DFT results

Compound, Symmetry, System, Theory, Remark, Heat of formation [eV/atom]
RuB2-type OsB2, -, -, rSCAN, doubtful: it includes the strain energy of another functional's geometry, -0.23
CsMn2P2, I4/mmm, -, BLYP, doubtful: it includes the strain energy of another functional's geometry, -0.52
tetragonal Ge1 S4 Sc2, I-4m2, -, PET-OMat-S (machine-learned potential), -, -1.34
monoclinic Ag2 Ni1 Sn1, Pm, -, DFT (r2SCAN), doubtful: it includes the strain energy of another functional's geometry, 0.08
MoPtSe4, C2/m, -, rev-vdW-DF2, -, -0.27
tetragonal Mo1 O6 Re1, P4/mmm, -, DFT-PBEsol, -, -1.85
CaGeCO, R3m, -, DFT-PBEsol, -, 0.03
trigonal Cd1 Mg3 O6 Zn2, P3m1, -, DFT-PBE, -, -1.96
rhombohedral C1 Ge1 Si1 Sn1, R3m, -, SevenNet-0 (machine-learned potential), doubtful: it includes the strain energy of another functional's geometry, 0.35
tetragonal Ba2 P1 Pd4 Sb3, P4mm, -, PET-OMat-S (machine-learned potential), -, -0.71
hexagonal B1 Ga1 N1 P1, P-6m2, -, DFT (LDA), doubtful: it includes the strain energy of another functional's geometry, 1.50
Hf3ZrC4, P4/mmm, -, r2SCAN+SOC, doubtful: it includes the strain energy of another functional's geometry, -1.12
orthorhombic Nb3 P4 Ta1, Pmm2, -, PET-MAD-S 1.6 (machine-learned potential), -, -1.08
S4 Ta1 W1, -, 2D sheet, DFT-PBEsol, -, -0.99
tetragonal Au2 Mg1, I4/mmm, -, MACE-MPA-0 (machine-learned potential), -, -0.48
tetragonal S5 Ta2, I4/mmm, -, rSCAN, doubtful: it includes the strain energy of another functional's geometry, -0.67
Ti2Pt2SSe7, P3m1, -, PBE+D3(BJ), -, -0.75
tetragonal Fe13 Mn3, P4/mmm, -, DFT (r2SCAN), doubtful: it includes the strain energy of another functional's geometry, 0.15
rhombohedral Cd5 Mg2 S7, R3m, -, PET-OMat-S (machine-learned potential), -, -0.86
Hf3AlC, Pm-3m, -, rSCAN, -, -0.59
rhombohedral Mo1 N2 Zr1, R-3m, -, DFT-PBEsol, -, -1.14
rhombohedral C3 Ge1 Pb3 Sn1, R3m, -, TPSS, doubtful: it includes the strain energy of another functional's geometry, 1.06
Pt2HgSe3, P-3m1, -, DFT (r2SCAN), -, -0.43
MnCoSb6, C2/m, -, DFT (r2SCAN), doubtful: it includes the strain energy of another functional's geometry, -0.06
tetragonal C8 Hf3 Si5, P-4, -, DFT-PBEsol, doubtful: it includes the strain energy of another functional's geometry, -0.03
trigonal C2 Ge2 Si3 Zr1, P3m1, -, rVV10, -, 0.16
tetragonal Bi1 Li1 O6 Sn2, P4/mmm, -, DFT-PBEsol, doubtful: it includes the strain energy of another functional's geometry, -1.46
Pb3ZnSSe3, R3m, -, DFT-PBE, -, -0.46
monoclinic Ir1 Ni2 Pd1 Si4, Pm, -, PET-OMat-S (machine-learned potential), -, -0.53
orthorhombic O4 Ru1 W1, Pmmm, -, DFT (r2SCAN), doubtful: it includes the strain energy of another functional's geometry, -1.63
KAu3NI, P3m1, -, PET-OMAD-S (machine-learned potential), -, 0.14
hexagonal Nb1 S8 V2 W1, P-6m2, ferromagnetically ordered, DFT (LDA), doubtful: it includes the strain energy of another functional's geometry, -1.09